Simulation summary

nickel metavanadate (C2/m), element: O; r2SCAN+U; energy to create one oxygen vacancy on a crystal facet 5.30 eV